Computed values

r2SCAN+U predicts that SnNpKCl6 in No. 163 has an occupation n_3p per K atom of 6.0, a mean energy of the filled potassium 3p states measured from the valence band edge of -13.17 eV, an occupation n_6d per Np atom of 1.6, an occupation n_5f per Np atom of 4.2, a mean energy of the filled neptunium 5f states measured from the valence band edge of -0.29 eV and an occupation n_5s per Sn atom of 2.0. r2SCAN gives Ca2Ni3Si2 in Pmma an occupation n_3d per Ni atom of 9.0, a band center ε_3d − E_F of occupied Ni states of -2.04 eV, an occupation n_3p per Si atom of 3.6 and a band center ε_3p − E_F of occupied Si states of -3.09 eV. r2SCAN gives Al2Ag in No. 59 an occupation n_4d per Ag atom of 9.8, a band center ε_4d − E_F of occupied Ag states of -5.85 eV, an occupation n_3p per Al atom of 2.2 and a band center ε_3p − E_F of occupied Al states of -4.40 eV. r2SCAN predicts that Na3Sc2V3O12 in Ia-3d has an occupation n_3d per Sc atom of 1.1, a mean energy of the filled scandium 3d states measured from the valence band edge of -2.56 eV, an occupation n_3d per V atom of 2.9, a mean energy of the filled vanadium 3d states measured from the valence band edge of -3.00 eV, an occupation n_2p per O atom of 4.9 and a mean energy of the filled oxygen 2p states measured from the valence band edge of -1.86 eV. r2SCAN gives Mg2ZnGa3 in Cm an occupation n_3d per Zn atom of 10, a band center ε_3d − E_F of occupied Zn states of -7.74 eV, an occupation n_4s per Ga atom of 1.3, a band center ε_4s − E_F of occupied Ga states of -6.83 eV, an occupation n_4p per Ga atom of 3.0 and a band center ε_4p − E_F of occupied Ga states of -3.37 eV. r2SCAN predicts that HfZrNi2 in Amm2 has an occupation n_5d per Hf atom of 3.1, a band center ε_5d − E_F of occupied Hf states of -2.37 eV, an occupation n_4d per Zr atom of 3.2, a band center ε_4d − E_F of occupied Zr states of -2.33 eV, an occupation n_3d per Ni atom of 8.8 and a band center ε_3d − E_F of occupied Ni states of -2.45 eV. r2SCAN predicts that Cu2Pd2Zr2HfAs4 in No. 6 has an occupation n_3d per Cu atom of 9.7, a band center ε_3d − E_F of occupied Cu states of -3.84 eV, an occupation n_4s per As atom of 1.6, a band center ε_4s − E_F of occupied As states of -12.18 eV, an occupation n_4p per As atom of 3.8 and a band center ε_4p − E_F of occupied As states of -4.25 eV. r2SCAN gives Pd2BaSi in No. 59 an occupation n_5p per Ba atom of 6.0, a band center ε_5p − E_F of occupied Ba states of -14.11 eV, an occupation n_4d per Pd atom of 9.4, a band center ε_4d − E_F of occupied Pd states of -3.52 eV, an occupation n_3p per Si atom of 3.2 and a band center ε_3p − E_F of occupied Si states of -3.23 eV. r2SCAN predicts that YThPd2 in Amm2 has an occupation n_4d per Y atom of 1.8, a band center ε_4d − E_F of occupied Y states of -2.16 eV, an occupation n_6d per Th atom of 2.8, a band center ε_6d − E_F of occupied Th states of -2.43 eV, an occupation n_5f per Th atom of 0.5 and a band center ε_5f − E_F of occupied Th states of -2.21 eV. r2SCAN+U+rVV10 gives Fe2FrCl6 in No. 5 an occupation n_3d per Fe atom of 6.0, a mean energy of the filled iron 3d states measured from the valence band edge of -4.88 eV, an occupation n_3p per Cl atom of 5.6 and a mean energy of the filled chlorine 3p states measured from the valence band edge of -2.62 eV. r2SCAN predicts that In8CuSr2 in No. 123 has an occupation n_3d per Cu atom of 9.7, a band center ε_3d − E_F of occupied Cu states of -3.36 eV, an occupation n_5s per In atom of 1.3, a band center ε_5s − E_F of occupied In states of -5.13 eV, an occupation n_5p per In atom of 2.1 and a band center ε_5p − E_F of occupied In states of -2.66 eV. r2SCAN gives Zn5Cu4Sc2 in No. 69 an occupation n_3d per Sc atom of 2.1, a band center ε_3d − E_F of occupied Sc states of -1.79 eV, an occupation n_3d per Cu atom of 9.8, a band center ε_3d − E_F of occupied Cu states of -3.34 eV, an occupation n_3d per Zn atom of 10 and a band center ε_3d − E_F of occupied Zn states of -7.54 eV. r2SCAN gives Ti3Ac2Cs2O10 in No. 139 an occupation n_5p per Cs atom of 5.9, a mean energy of the filled cesium 5p states measured from the valence band edge of -7.02 eV, an occupation n_6d per Ac atom of 1.0, a mean energy of the filled actinium 6d states measured from the valence band edge of -2.56 eV, an occupation n_5f per Ac atom of 0.4 and a mean energy of the filled actinium 5f states measured from the valence band edge of -2.02 eV. r2SCAN+rVV10 gives RhRb4SbBr12 in No. 123 an occupation n_4p per Rb atom of 6.0, a band center ε_4p − E_F of occupied Rb states of -9.95 eV, an occupation n_4d per Rh atom of 7.8, a band center ε_4d − E_F of occupied Rh states of -1.94 eV, an occupation n_5s per Sb atom of 1.5 and a band center ε_5s − E_F of occupied Sb states of -10.76 eV. r2SCAN+rVV10 predicts that C10H10N4O in No. 9 has an occupation n_2p per C atom of 2.7, a mean energy of the filled carbon 2p states measured from the valence band edge of -5.08 eV, an occupation n_1s per H atom of 0.6, a mean energy of the filled hydrogen 1s states measured from the valence band edge of -6.29 eV, an occupation n_2p per O atom of 4.4 and a mean energy of the filled oxygen 2p states measured from the valence band edge of -3.85 eV. r2SCAN predicts that CdSrAsH in No. 186 has an occupation n_4d per Cd atom of 10, a mean energy of the filled cadmium 4d states measured from the valence band edge of -8.46 eV, an occupation n_4s per As atom of 1.8, a mean energy of the filled arsenic 4s states measured from the valence band edge of -10.07 eV, an occupation n_4p per As atom of 4.8 and a mean energy of the filled arsenic 4p states measured from the valence band edge of -1.60 eV. r2SCAN predicts that CoGa2Al in Cmcm has an occupation n_3d per Co atom of 8.0, a band center ε_3d − E_F of occupied Co states of -2.12 eV, an occupation n_4s per Ga atom of 1.0, a band center ε_4s − E_F of occupied Ga states of -6.86 eV, an occupation n_4p per Ga atom of 2.2 and a band center ε_4p − E_F of occupied Ga states of -4.52 eV. r2SCAN predicts that MoIn2Ba3O9 in No. 71 has an occupation n_5p per Ba atom of 5.9, a mean energy of the filled barium 5p states measured from the valence band edge of -10.98 eV, an occupation n_5s per In atom of 0.5, a mean energy of the filled indium 5s states measured from the valence band edge of -5.51 eV, an occupation n_5p per In atom of 0.8 and a mean energy of the filled indium 5p states measured from the valence band edge of -3.64 eV. r2SCAN gives Rh2Ba6Te in No. 162 an occupation n_5p per Ba atom of 6.0, a band center ε_5p − E_F of occupied Ba states of -14.16 eV, an occupation n_4d per Rh atom of 9.1, a band center ε_4d − E_F of occupied Rh states of -1.65 eV, an occupation n_5s per Te atom of 1.9 and a band center ε_5s − E_F of occupied Te states of -11.18 eV. r2SCAN+rVV10 predicts that TlInBi in P-6m2 has an occupation n_6s per Tl atom of 1.7, a band center ε_6s − E_F of occupied Tl states of -5.65 eV, an occupation n_6p per Tl atom of 1.4, an occupation n_5s per In atom of 1.3, a band center ε_5s − E_F of occupied In states of -4.72 eV and an occupation n_5p per In atom of 1.7. r2SCAN+rVV10 gives C14H20O3S in No. 5 an occupation n_3p per S atom of 1.8 and a mean energy of the filled sulfur 3p states measured from the valence band edge of -7.02 eV. r2SCAN+rVV10 gives InCeBa2Se5 in No. 36 an occupation n_5p per Ba atom of 6.0, a mean energy of the filled barium 5p states measured from the valence band edge of -13.47 eV, an occupation n_5d per Ce atom of 1.8, an occupation n_4f per Ce atom of 1.2, a mean energy of the filled cerium 4f states measured from the valence band edge of -0.26 eV and an occupation n_5s per In atom of 1.0. r2SCAN gives SnCo2Fe4Si in No. 115 an occupation n_5p per Sn atom of 3.3, a band center ε_5p − E_F of occupied Sn states of -4.49 eV, an occupation n_3p per Si atom of 3.2 and a band center ε_3p − E_F of occupied Si states of -4.61 eV. r2SCAN+U+rVV10 gives MnK3Cl6 in No. 14 an occupation n_3p per K atom of 6.0, a mean energy of the filled potassium 3p states measured from the valence band edge of -11.79 eV, an occupation n_3d per Mn atom of 5.0, a mean energy of the filled manganese 3d states measured from the valence band edge of -3.78 eV, an occupation n_3p per Cl atom of 5.6 and a mean energy of the filled chlorine 3p states measured from the valence band edge of -1.78 eV. r2SCAN gives Sn4PdLa in No. 63 an occupation n_5d per La atom of 2.2, a band center ε_5d − E_F of occupied La states of -2.54 eV, an occupation n_4f per La atom of 0.2, a band center ε_4f − E_F of occupied La states of -1.13 eV, an occupation n_4d per Pd atom of 9.3 and a band center ε_4d − E_F of occupied Pd states of -3.66 eV. r2SCAN+rVV10 gives RhLaSb in No. 194 an occupation n_5s per Sb atom of 1.4, a band center ε_5s − E_F of occupied Sb states of -9.57 eV, an occupation n_5p per Sb atom of 3.5 and a band center ε_5p − E_F of occupied Sb states of -2.89 eV. r2SCAN predicts that Cr3Mn2N in P41 has an occupation n_3d per Cr atom of 4.9, a band center ε_3d − E_F of occupied Cr states of -2.43 eV, an occupation n_3d per Mn atom of 5.6, a band center ε_3d − E_F of occupied Mn states of -3.36 eV, an occupation n_2p per N atom of 4.2 and a band center ε_2p − E_F of occupied N states of -5.43 eV. r2SCAN+rVV10 gives Pa3TlRb2Se8 in No. 8 an occupation n_5f per Pa atom of 1.7, a band center ε_5f − E_F of occupied Pa states of -1.50 eV, an occupation n_4p per Se atom of 4.5 and a band center ε_4p − E_F of occupied Se states of -2.91 eV. r2SCAN predicts that Cu6La2Ba in No. 191 has an occupation n_3d per Cu atom of 9.8 and a band center ε_3d − E_F of occupied Cu states of -3.11 eV. r2SCAN+rVV10 predicts that Al2GaCsCl8 in No. 148 has an occupation n_5p per Cs atom of 6.0, a mean energy of the filled cesium 5p states measured from the valence band edge of -6.49 eV, an occupation n_4s per Ga atom of 2.0, a mean energy of the filled gallium 4s states measured from the valence band edge of -2.05 eV, an occupation n_4p per Ga atom of 0.7 and an occupation n_3p per Al atom of 1.5. r2SCAN gives Ca3PtSn3 in C2/m an occupation n_5d per Pt atom of 9.2, a band center ε_5d − E_F of occupied Pt states of -3.25 eV, an occupation n_5s per Sn atom of 1.6, a band center ε_5s − E_F of occupied Sn states of -7.43 eV, an occupation n_5p per Sn atom of 3.5 and a band center ε_5p − E_F of occupied Sn states of -2.29 eV. r2SCAN+rVV10 predicts that C4H16I4N2O2Sn in No. 14 has an occupation n_2p per N atom of 3.5, a mean energy of the filled nitrogen 2p states measured from the valence band edge of -9.37 eV, an occupation n_1s per H atom of 0.5, a mean energy of the filled hydrogen 1s states measured from the valence band edge of -7.29 eV, an occupation n_5s per Sn atom of 1.9 and a mean energy of the filled tin 5s states measured from the valence band edge of -6.00 eV.